First-principles data

Compound, Space group, Case, Theory, Result, experiment
Mo3RbTe3, #176, -, r2SCAN+rVV10, unscreened free-carrier plasma energy ħω_p 1.54 eV; lowest principal unscreened plasma frequency 0.15 eV; lowest plasmon energy ħω_pl 0.67 eV; interband transition threshold 1.39 eV; width Δ(ħω) of the transparency band above the plasmon 0.73 eV; solar absorptivity of the opaque material 62 %, -
BiPbCsTe3, #11, -, r2SCAN+rVV10, average volume of cesium atoms by Bader partitioning 40.7 Å^3; average volume of lead atoms by Bader partitioning 31.1 Å^3; average volume of bismuth atoms by Bader partitioning 26.2 Å^3; average volume of tellurium atoms by Bader partitioning 48.3 Å^3, -
RuCu2YCeSr2O10, #107, -, r2SCAN+U, ΔHf -2.49 eV per atom, -
Zn2Ag5Ca, #71, -, r2SCAN meta-GGA, σ_abs/V for a small spherical nanoparticle in water at λ = 400–700 nm 27 μm²/μm³; σ_abs/V for a small spherical nanoparticle in water at λ = 700–1350 nm 2.1 μm²/μm³, -
AuAg4Sb, #6, -, r2SCAN meta-GGA, σ_abs/V for a small spherical nanoparticle in water at λ = 400–700 nm 19 μm²/μm³; σ_abs/V for a small spherical nanoparticle in water at λ = 700–1350 nm 3.0 μm²/μm³, -
AgPd12Zr3, #123, -, r2SCAN meta-GGA, ⟨ε2^inter⟩ (800–2500 nm) 18, -
InPtSr2, #38, -, r2SCAN meta-GGA, interband ε2 at 0.5 eV 53; interband ε2 at 0.75 eV 37; interband ε2 at 1 eV 21; interband ε2 at 1.25 eV 15; interband ε2 at 1.5 eV 14; interband ε2 at 2 eV 7.8, -
NiCo2, #141, -, r2SCAN meta-GGA, average volume of cobalt atoms by Bader partitioning 10.6 Å^3; average volume of nickel atoms by Bader partitioning 10.9 Å^3, -
CeBaCl4, #15, -, r2SCAN+U, Cl 3p orbital occupancy per atom 5.6; occupied Cl 3p band centre relative to the VBM -6.10 eV, -
NiCuTl2F6, #123, -, r2SCAN+U, ΔHf -2.02 eV per atom, -
Y4Te3, #220, -, r2SCAN+rVV10, principal EFG component Vzz at the Y site 0.59 ×10²¹ V/m²; asymmetry parameter of the electric field gradient at Y 0.00; principal EFG component Vzz at the Te site 8.27 ×10²¹ V/m²; asymmetry parameter of the electric field gradient at Te 0.00, -
Pd9Sc2Sr, #166, -, r2SCAN meta-GGA, Drude plasma energy ħΩ_p 3.16 eV; root-mean-square Fermi velocity 3.02 ×10⁵ m/s; bulk resistivity × electron mean free path 16.7 ×10⁻¹⁶ Ω m²; minimum plasma frequency 2.34 eV; maximum plasma energy ħω_p 3.50 eV; resistivity × MFP along the best axis 14.3 ×10⁻¹⁶ Ω m², -
PtRu2Ni, #25, -, r2SCAN meta-GGA, Ni 3d orbital occupancy per atom 8.8; occupied Ni 3d band centre relative to EF -1.89 eV; Ru 4d orbital occupancy per atom 7.2; occupied Ru 4d band centre relative to EF -3.18 eV; Pt 5d orbital occupancy per atom 8.9; occupied Pt 5d band centre relative to EF -4.06 eV, -
RuYLa, #107, -, r2SCAN+rVV10, interband ε2 at 0.5 eV 55; interband ε2 at 0.75 eV 44; interband ε2 at 1 eV 47; interband ε2 at 1.25 eV 36; interband ε2 at 1.5 eV 28; interband ε2 at 2 eV 20, -
WRb2Br2Cl4, #139, -, HSE06 hybrid DFT, calculated minimum direct band gap 1.37 eV, -
Al3Y9N2, #164, -, r2SCAN meta-GGA, average partial charge on yttrium by Bader partitioning 1.32 e; average partial charge on aluminum by Bader partitioning -2.33 e; average partial charge on nitrogen by Bader partitioning -2.09 e, -
baddeleyite-type TiO2, -, -, r2SCAN shifted to the HSE06 gap, refractive index in the long-wavelength limit 2.46; high-frequency dielectric constant 6.04; 589 nm refractive index 2.56; birefringence Δn at long wavelengths 0.119; birefringence (λ = 589 nm) 0.142; V-number 20, "TiO2 (anatase, I41/amd): refractive index 2.55 (in air); TiO2 (rutile, P42/mnm): electronic permittivity 7.37 (weighted mean over directions), size of the birefringence 0.287 (visible)"
RhPbNaF6, #102, -, r2SCAN meta-GGA, Pb 6s orbital occupancy per atom 1.9; occupied Pb 6s band centre relative to the VBM -5.62 eV; Pb 6p orbital occupancy per atom 0.6; occupied Pb 6p band centre relative to the VBM -4.95 eV; Rh 4d orbital occupancy per atom 7.1; occupied Rh 4d band centre relative to the VBM -1.84 eV, -
Al3WY3Ge2, #189, -, r2SCAN meta-GGA, 11 component of the elastic stiffness tensor in Voigt notation 158 GPa; 12 component of the elastic stiffness tensor in Voigt notation 37.5 GPa; 13 component of the elastic stiffness tensor in Voigt notation 71.2 GPa; 33 component of the elastic stiffness tensor in Voigt notation 179 GPa; 44 component of the elastic stiffness tensor in Voigt notation 84.1 GPa, -
InNi2Si, #194, -, r2SCAN meta-GGA, Si 3p orbital occupancy per atom 2.9; occupied Si 3p band centre relative to EF -4.69 eV, -
ZnEu2BaO5, #62, -, r2SCAN meta-GGA, absolute value of the nuclear quadrupole coupling constant of zinc 12.1 MHz; Zn NQR frequency ν_NQR (highest line) 3.62 MHz, -
Al3NiLa4O12, #139, -, r2SCAN+U, average partial charge on lanthanum by Bader partitioning 2.16 e; average partial charge on nickel by Bader partitioning 1.50 e; average partial charge on aluminum by Bader partitioning 2.59 e; average partial charge on oxygen by Bader partitioning -1.49 e, -
Ba2IrPtIn4, Amm2, -, r2SCAN meta-GGA, bulk modulus 51 GPa, -
ordered SnI1.5Cl0.5, #12, 119Sn Mössbauer effect, r2SCAN+rVV10, mean isomer shift δ with respect to CaSnO3 or SnO2 4.06 mm/s, -
perovskite CrSmO3, -, -, r2SCAN+U, Sm 5d orbital occupancy per atom 1.2; occupied Sm 5d band centre relative to the VBM -3.73 eV; Cr 3d orbital occupancy per atom 4.1; occupied Cr 3d band centre relative to the VBM -2.31 eV; O 2p orbital occupancy per atom 5.0; occupied O 2p band centre relative to the VBM -3.24 eV, -
TiFeTl2O6, #146, -, r2SCAN+U, Tl 6s orbital occupancy per atom 1.0; occupied Tl 6s band centre relative to EF -5.69 eV; Tl 6p orbital occupancy per atom 0.7; occupied Tl 6p band centre relative to EF -4.71 eV; Fe 3d orbital occupancy per atom 5.6; occupied Fe 3d band centre relative to EF -7.23 eV, -
AuCuF6, #148, -, r2SCAN meta-GGA, bulk modulus 26 GPa, -
SrAu11Sn, C2/m, -, r2SCAN meta-GGA, ΔHf -0.21 eV per atom, -
Cs3As2Cl9, #164, -, r2SCAN+rVV10, shear modulus of elasticity 10.5 GPa; elastic modulus 26.3 GPa; Poisson's ratio σ 0.25; mass density 3.49 g/cm³; K 17.2 GPa; Ranganathan–Ostoja-Starzewski anisotropy index 0.16, -
AuFeBr4, #112, -, r2SCAN+U+rVV10 shifted to the HSE06 gap, ordinary index no at 589 nm (E ⊥ c) 2.89; real part of the refractive index for E ∥ c at 589 nm 3.28, -
KInGe, P4/nmm, -, HSE06 hybrid DFT, calculated bandgap energy 0.00 eV, -
IrNi3Hf4, #6, -, r2SCAN meta-GGA, "optical dielectric constant (real part, 633 nm) 2.1; imaginary part of the dielectric function at 633 nm 22", -